First-principles data

reaction TiI* + H* → Ti* + HI* on Al-terminated γ-TiAl(110); harmonic transition-state theory on r²SCAN+rVV10//rev-vdW-DF2 (remark: the same calculation in rev-vdW-DF2 missed its lab check on barriers; the energy of spin polarization is rev-vdW-DF2's; no saddle was found on the path; the slab's lower magnetic state isn't used); log10 of the site-normalized forward rate constant in s⁻¹ at unit coverages, 200 °C -15.8; log10 of the site-normalized forward rate constant in s⁻¹ at unit coverages, 300 °C -10.5; log10 of the site-normalized forward rate constant in s⁻¹ at unit coverages, 400 °C -6.7
the reaction SiH4* → SiH3* + H* on Ru(0001) precovered with 7.9 O per nm², 1.02 nm² cell; harmonic transition-state theory on r²SCAN+rVV10//rev-vdW-DF2 (remark: the same calculation in rev-vdW-DF2 missed its lab check on clean surfaces' barriers; it may split as it lands); decadic logarithm of the forward rate coefficient in s⁻¹ at 200 °C 12.6; decadic logarithm of the forward rate coefficient in s⁻¹ at 300 °C 12.6; decadic logarithm of the forward rate coefficient in s⁻¹ at 400 °C 12.7
BC* dissociation into B* and C* on Ir(111); harmonic transition-state theory on rev-vdW-DF2 (remark: this method missed its lab check on barriers); decadic logarithm of the forward rate coefficient in s⁻¹ at 200 °C 3.1; decadic logarithm of the forward rate coefficient in s⁻¹ at 300 °C 4.8; decadic logarithm of the forward rate coefficient in s⁻¹ at 400 °C 6.0; base-10 logarithm of the per-site reverse rate constant in s⁻¹ at 300 °C and unit coverages 1.7
the reaction CH3C(CH)CH3* → CH3C(C)CH3* + H* on Rh(111); harmonic transition-state theory on rev-vdW-DF2 (remark: this method missed its lab check on barriers); decadic logarithm of the forward rate coefficient in s⁻¹ at 200 °C 12.6; decadic logarithm of the forward rate coefficient in s⁻¹ at 300 °C 12.7; decadic logarithm of the forward rate coefficient in s⁻¹ at 400 °C 12.8; base-10 logarithm of the per-site reverse rate constant in s⁻¹ at 300 °C and unit coverages 7.6
reaction Al(N(CH3)2)(CH3)* → Al(CH3)* + N(CH3)2* on Mo(110); harmonic transition-state theory on optB88-vdW//rev-vdW-DF2 (remark: the same calculation in rev-vdW-DF2 missed its lab check on barriers); decadic logarithm of the forward rate coefficient in s⁻¹ at 200 °C 9.2; decadic logarithm of the forward rate coefficient in s⁻¹ at 300 °C 9.8; decadic logarithm of the forward rate coefficient in s⁻¹ at 400 °C 10.2; base-10 logarithm of the per-site reverse rate constant in s⁻¹ at 300 °C and unit coverages 7.8
cyclo[C(C)CCHCHCH](a) → CCHCHCHCC(a) step on an Al3Sc(111) slab with mixed Al–Sc termination; harmonic transition-state theory on rev-vdW-DF2 (remark: this method missed its lab check on barriers); decadic logarithm of the forward rate coefficient in s⁻¹ at 200 °C 6.3; decadic logarithm of the forward rate coefficient in s⁻¹ at 300 °C 7.7; decadic logarithm of the forward rate coefficient in s⁻¹ at 400 °C 8.6; 300 °C reverse rate constant, log10(k/s⁻¹) 11.3
surface dissociation step CH3CH* + * → CH3C* + H* on Co/Si-terminated CoSi(100); harmonic transition-state theory on r²SCAN+rVV10//rev-vdW-DF2 (remark: the same calculation in rev-vdW-DF2 missed its lab check on barriers; the slab's lower magnetic state isn't used); decadic logarithm of the forward rate coefficient in s⁻¹ at 200 °C 6.1; decadic logarithm of the forward rate coefficient in s⁻¹ at 300 °C 7.4; decadic logarithm of the forward rate coefficient in s⁻¹ at 400 °C 8.4; base-10 logarithm of the per-site reverse rate constant in s⁻¹ at 300 °C and unit coverages 8.9
the reaction Rh(acac)3* + H* → Rh(acac)2* + Hacac* on Si-terminated MnP-type RhSi(011) (axes b < a < c), Hacac: acetylacetone (enol), acac: acetylacetonate; harmonic transition-state theory on optB88-vdW//rev-vdW-DF2 (remark: the same calculation in rev-vdW-DF2 missed its lab check on barriers; the path may rise further; only an estimate, as no saddle converged); log10 of the site-normalized forward rate constant in s⁻¹ at unit coverages, 200 °C 4.7; log10 of the site-normalized forward rate constant in s⁻¹ at unit coverages, 300 °C 6.4; log10 of the site-normalized forward rate constant in s⁻¹ at unit coverages, 400 °C 7.6; base-10 logarithm of the per-site reverse rate constant in s⁻¹ at 300 °C and unit coverages -19.8
HCl* + O* → OH* + Cl* on the mixed aluminum–cobalt-terminated (110) surface of CoAl; harmonic transition-state theory on RPBE//rev-vdW-DF2; log10 of the site-normalized forward rate constant in s⁻¹ at unit coverages, 200 °C 9.8; log10 of the site-normalized forward rate constant in s⁻¹ at unit coverages, 300 °C 10.1; log10 of the site-normalized forward rate constant in s⁻¹ at unit coverages, 400 °C 10.4; base-10 logarithm of the per-site reverse rate constant in s⁻¹ at 300 °C and unit coverages 3.7
surface reaction Ta(NH3)F3(ads) → Ta(NH2)(HF)F2(ads) on N-terminated ε-TaN(10-11); harmonic transition-state theory on rev-vdW-DF2 (remark: this method missed its lab check on barriers; the saddle has no imaginary mode on a rigid slab; a lower path, on which other bonds change too, may exist); decadic logarithm of the forward rate coefficient in s⁻¹ at 200 °C -7.0; decadic logarithm of the forward rate coefficient in s⁻¹ at 300 °C -3.5; decadic logarithm of the forward rate coefficient in s⁻¹ at 400 °C -1.0; 300 °C reverse rate constant, log10(k/s⁻¹) 5.5
dissociation of adsorbed SiI4 into SiI3* and I* on Si-terminated CoSi2(111); harmonic transition-state theory on optB88-vdW//rev-vdW-DF2 (remark: the same calculation in rev-vdW-DF2 missed its lab check on barriers); decadic logarithm of the forward rate coefficient in s⁻¹ at 200 °C 10.5; decadic logarithm of the forward rate coefficient in s⁻¹ at 300 °C 10.9; decadic logarithm of the forward rate coefficient in s⁻¹ at 400 °C 11.3; base-10 logarithm of the per-site reverse rate constant in s⁻¹ at 300 °C and unit coverages -0.8; log10 of the reaction probability per gas-surface collision at 300 °C 0.0
transfer of one hydrogen atom from adsorbed Mo(NH2)Br4 to the Mo/N-terminated β-Mo2N(001) surface to leave adsorbed Mo(NH)Br4; harmonic transition-state theory on r²SCAN+rVV10//rev-vdW-DF2 (remark: the same calculation in rev-vdW-DF2 missed its lab check on barriers; may include the slab's own magnetism); decadic logarithm of the forward rate coefficient in s⁻¹ at 200 °C -2.5; decadic logarithm of the forward rate coefficient in s⁻¹ at 300 °C 0.2; decadic logarithm of the forward rate coefficient in s⁻¹ at 400 °C 2.2
the reaction SiCl3F* → SiCl2F* + Cl* on Si-terminated C54-TiSi2(111); harmonic transition-state theory on rev-vdW-DF2 (remark: this method missed its lab check on barriers); decadic logarithm of the forward rate coefficient in s⁻¹ at 200 °C 5.0; decadic logarithm of the forward rate coefficient in s⁻¹ at 300 °C 6.3; decadic logarithm of the forward rate coefficient in s⁻¹ at 400 °C 7.2; base-10 logarithm of the per-site reverse rate constant in s⁻¹ at 300 °C and unit coverages 0.7; log10 of the reaction probability per gas-surface collision at 300 °C -7.0
the reaction cyclo[CH(SiH)CHCHCHCH]* → (Cp)* + SiH* on Ni-terminated δ-Ni2Si(100) (axes b < a < c); harmonic transition-state theory on optB88-vdW//rev-vdW-DF2 (remark: the same calculation in rev-vdW-DF2 missed its lab check on barriers); decadic logarithm of the forward rate coefficient in s⁻¹ at 200 °C 7.7; decadic logarithm of the forward rate coefficient in s⁻¹ at 300 °C 8.8; decadic logarithm of the forward rate coefficient in s⁻¹ at 400 °C 9.6; base-10 logarithm of the per-site reverse rate constant in s⁻¹ at 300 °C and unit coverages 8.2
dissociation of adsorbed WOF2 into adsorbed WF2 and O on W(110); harmonic transition-state theory on optB88-vdW//rev-vdW-DF2 (remark: the same calculation in rev-vdW-DF2 missed its lab check on barriers; the barrier may be too low, as DFT didn't follow the whole path); decadic logarithm of the forward rate coefficient in s⁻¹ at 200 °C 8.9; decadic logarithm of the forward rate coefficient in s⁻¹ at 300 °C 9.5; decadic logarithm of the forward rate coefficient in s⁻¹ at 400 °C 10.0; base-10 logarithm of the per-site reverse rate constant in s⁻¹ at 300 °C and unit coverages 4.5; log10 of the reaction probability per gas-surface collision at 300 °C 0.0
the reaction Al(CH3CH(CH2)CH3)(dmap)* → Al(CH3CH(CH2)CH3)* + dmap* on Al-terminated θ-CuAl2(001), dmap: 1-dimethylamino-2-propoxide; harmonic transition-state theory on optB88-vdW//rev-vdW-DF2 (remark: the same calculation in rev-vdW-DF2 missed its lab check on barriers; DFT didn't follow the whole path); decadic logarithm of the forward rate coefficient in s⁻¹ at 200 °C 2.2; decadic logarithm of the forward rate coefficient in s⁻¹ at 300 °C 4.1; decadic logarithm of the forward rate coefficient in s⁻¹ at 400 °C 5.4; base-10 logarithm of the per-site reverse rate constant in s⁻¹ at 300 °C and unit coverages 6.7
reaction Ti(N(CH3)2)2* → Ti(CH3NCH2)(N(CH3)2)* + H* on Al-terminated Al3Ti(110); harmonic transition-state theory on RPBE//rev-vdW-DF2 (remark: the barrier may be too low, as DFT didn't follow the whole path); decadic logarithm of the forward rate coefficient in s⁻¹ at 200 °C 7.6; decadic logarithm of the forward rate coefficient in s⁻¹ at 300 °C 8.5; decadic logarithm of the forward rate coefficient in s⁻¹ at 400 °C 9.0
elementary step cyclo[CH(CH3)CH2CH2CH2CH2]* → cyclo[C(CH3)CH2CH2CH2CH2]* + H* over Si-terminated PtSi(011) (lattice parameters b < a < c); harmonic transition-state theory on rev-vdW-DF2 (remark: this method missed its lab check on barriers; further bonds break past the saddle); decadic logarithm of the forward rate coefficient in s⁻¹ at 200 °C 3.5; decadic logarithm of the forward rate coefficient in s⁻¹ at 300 °C 5.1; decadic logarithm of the forward rate coefficient in s⁻¹ at 400 °C 6.1; base-10 logarithm of the per-site reverse rate constant in s⁻¹ at 300 °C and unit coverages -3.0; log10 of the reaction probability per gas-surface collision at 300 °C -7.1
reaction HCN* → CH* + N* on Si-terminated ZrSi2(021) (axes c < a < b); harmonic transition-state theory on r²SCAN+rVV10//rev-vdW-DF2 (remark: the same calculation in rev-vdW-DF2 missed its lab check on barriers); decadic logarithm of the forward rate coefficient in s⁻¹ at 200 °C -1.0; decadic logarithm of the forward rate coefficient in s⁻¹ at 300 °C 1.6; decadic logarithm of the forward rate coefficient in s⁻¹ at 400 °C 3.3; base-10 logarithm of the per-site reverse rate constant in s⁻¹ at 300 °C and unit coverages -9.6; log10 of the reaction probability per gas-surface collision at 300 °C -0.1
surface dissociation step CH3CHNHCH3* + * → CH3CNHCH3* + H* on Ni/Si-terminated NiSi(111); harmonic transition-state theory on optB88-vdW//rev-vdW-DF2 (remark: the same calculation in rev-vdW-DF2 missed its lab check on barriers; the barrier may be too low, as DFT didn't follow the whole path); decadic logarithm of the forward rate coefficient in s⁻¹ at 200 °C 3.1; decadic logarithm of the forward rate coefficient in s⁻¹ at 300 °C 5.1; decadic logarithm of the forward rate coefficient in s⁻¹ at 400 °C 6.5; base-10 logarithm of the per-site reverse rate constant in s⁻¹ at 300 °C and unit coverages 3.5
H loss from Si2H6* to give SiH3SiH2* and H* on the Si-terminated (112) facet of tetragonal-phase MoSi2 already carrying 12.1 O adatoms per nm², surface cell area 1.24 nm²; harmonic transition-state theory on optB88-vdW//rev-vdW-DF2 (remark: the same calculation in rev-vdW-DF2 missed its lab check on clean surfaces' barriers; the surface itself rearranges; the layer has a lower arrangement that the search missed; may include a further rebuilding of the surface); decadic logarithm of the forward rate coefficient in s⁻¹ at 200 °C -0.2; decadic logarithm of the forward rate coefficient in s⁻¹ at 300 °C 2.1; decadic logarithm of the forward rate coefficient in s⁻¹ at 400 °C 3.7; base-10 logarithm of the per-site reverse rate constant in s⁻¹ at 300 °C and unit coverages 2.3
the reaction SiF2CH3* → CH3* + SiF2* on Si-terminated NiSi2(111); harmonic transition-state theory on RPBE//rev-vdW-DF2; decadic logarithm of the forward rate coefficient in s⁻¹ at 200 °C -6.4; decadic logarithm of the forward rate coefficient in s⁻¹ at 300 °C -3.2; decadic logarithm of the forward rate coefficient in s⁻¹ at 400 °C -1.0; base-10 logarithm of the per-site reverse rate constant in s⁻¹ at 300 °C and unit coverages -0.4
the reaction PF2* → PF* + F* on Co(0001); harmonic transition-state theory on RPBE//rev-vdW-DF2; decadic logarithm of the forward rate coefficient in s⁻¹ at 200 °C 3.8; decadic logarithm of the forward rate coefficient in s⁻¹ at 300 °C 5.4; decadic logarithm of the forward rate coefficient in s⁻¹ at 400 °C 6.5; base-10 logarithm of the per-site reverse rate constant in s⁻¹ at 300 °C and unit coverages 6.1
bond scission step SiHN(C(CH3)(NCH(CH3)2))(CH(CH3)2)(a) → SiN(C(CH3)(NCH(CH3)2))(CH(CH3)2)(a) + H(a) on the Cu(111) facet; harmonic transition-state theory on rev-vdW-DF2 (remark: this method missed its lab check on barriers); decadic logarithm of the forward rate coefficient in s⁻¹ at 200 °C 10.6; decadic logarithm of the forward rate coefficient in s⁻¹ at 300 °C 11.0; decadic logarithm of the forward rate coefficient in s⁻¹ at 400 °C 11.4; base-10 logarithm of the per-site reverse rate constant in s⁻¹ at 300 °C and unit coverages 9.4
scission of chemisorbed CH3CH2CH2C into adsorbed CH3CH2CHC and adsorbed H on CsCl-type RuSi(110) with Ru/Si termination; harmonic transition-state theory on optB88-vdW//rev-vdW-DF2 (remark: the same calculation in rev-vdW-DF2 missed its lab check on barriers); decadic logarithm of the forward rate coefficient in s⁻¹ at 200 °C 9.6; decadic logarithm of the forward rate coefficient in s⁻¹ at 300 °C 10.1; decadic logarithm of the forward rate coefficient in s⁻¹ at 400 °C 10.5; base-10 logarithm of the per-site reverse rate constant in s⁻¹ at 300 °C and unit coverages 8.9
the reaction AlI* → Al* + I* on Al/Ni-terminated NiAl(110); harmonic transition-state theory on RPBE//rev-vdW-DF2; decadic logarithm of the forward rate coefficient in s⁻¹ at 200 °C 2.3; decadic logarithm of the forward rate coefficient in s⁻¹ at 300 °C 4.1; decadic logarithm of the forward rate coefficient in s⁻¹ at 400 °C 5.3; base-10 logarithm of the per-site reverse rate constant in s⁻¹ at 300 °C and unit coverages 11.5; log10 of the reaction probability per gas-surface collision at 300 °C 0.0
the reaction Ni(acac)2* → Ni(CH3C(O)CHC(CH2)O)(acac)* + H* on Ni(111), acac: acetylacetonate; harmonic transition-state theory on r²SCAN+rVV10//rev-vdW-DF2 (remark: the same calculation in rev-vdW-DF2 missed its lab check on barriers; its magnetic state may differ from rev-vdW-DF2's); decadic logarithm of the forward rate coefficient in s⁻¹ at 200 °C 13.0; decadic logarithm of the forward rate coefficient in s⁻¹ at 300 °C 13.1; decadic logarithm of the forward rate coefficient in s⁻¹ at 400 °C 13.1; base-10 logarithm of the per-site reverse rate constant in s⁻¹ at 300 °C and unit coverages 6.3
surface dissociation step CH3NC* + * → CH2NC* + H* on Al/Ir-terminated IrAl(110); harmonic transition-state theory on rev-vdW-DF2 (remark: this method missed its lab check on barriers); decadic logarithm of the forward rate coefficient in s⁻¹ at 200 °C 0.6; decadic logarithm of the forward rate coefficient in s⁻¹ at 300 °C 2.5; decadic logarithm of the forward rate coefficient in s⁻¹ at 400 °C 3.9; base-10 logarithm of the per-site reverse rate constant in s⁻¹ at 300 °C and unit coverages 5.7
conversion of adsorbed MoO2Cl2 and adsorbed SiH3 into adsorbed MoO2Cl and adsorbed SiH3Cl on Si-terminated Mo5Si3(110); harmonic transition-state theory on rev-vdW-DF2 (remark: this method missed its lab check on barriers); log10 of the site-normalized forward rate constant in s⁻¹ at unit coverages, 200 °C 0.0; log10 of the site-normalized forward rate constant in s⁻¹ at unit coverages, 300 °C 2.3; log10 of the site-normalized forward rate constant in s⁻¹ at unit coverages, 400 °C 3.9; base-10 logarithm of the per-site reverse rate constant in s⁻¹ at 300 °C and unit coverages 2.1